Calculated properties

At the PBEsol, at 300 K with vibrations level, SrAlSi (P-6m2) shows a vibrationally corrected PBEsol equilibrium volume at 300 K of 24.45 A^3/atom.
At the HSE06 level, SrSnP2S6 (P2_1) shows a calculated bandgap energy of 3.15 eV.
At the LDA, of the electrons alone, at long wavelengths level, potassium tetratungstate (P6) shows a refraction index of 2.269 and a birefringence δ of 0.080.
According to r2SCAN+rVV10, averaged at 300 K, BiScBr6 (R-3) has an average effective mass of holes of 2.33 m_e.
According to r2SCAN, NaAu(SO4)2 (P2_1/c) has an ε(0) of 7.8.
At the r2SCAN level, calcium stannate (Pnma) shows a net magnetic moment μ of 0.00 μB/atom.
According to PBEsol, BaGe2F (P4/nmm) has a mass density of 5.76 g/cm^3 and a DOS at EF of 0.15 per eV per atom.
According to r2SCAN, of the electrons alone, at long wavelengths, Y2CS (R-3m) has a refraction index of 3.848 and a birefringence δ of 0.556.
At the r2SCAN+rVV10 level, mercury gallium selenide (I-42m) shows a net magnetic moment μ of 0.00 μB/atom.
According to r2SCAN, SrYS2 (R-3m) has an intermediate-to-maximum principal plasma frequency ratio of 1, a mean imaginary relative permittivity ε″ due to interband transitions in the 800–2500 nm range of 10.1, a mean absorption cross section per unit volume of a small sphere in water at wavelengths from 700 to 1350 nm of 19.6 μm² per μm³ and a mean absorption cross section per unit volume of a small sphere in water at wavelengths from 400 to 700 nm of 26.0 μm² per μm³.
According to r2SCAN, Rh2Te3 (R-3c) has a mass density of 8.43 g/cm^3, an energy relative to the most stable decomposition products of 11 meV per atom, a cohesive energy (E_coh) of 3.97 eV atom⁻¹ and a DOS at EF of 0.30 per eV per atom.
According to r2SCAN+rVV10, sodium tetrachloropalladate (C2/m) has a mass density of 3.00 g/cm^3, an energy relative to the most stable decomposition products of 23 meV per atom and a cohesive energy (E_coh) of 3.22 eV atom⁻¹.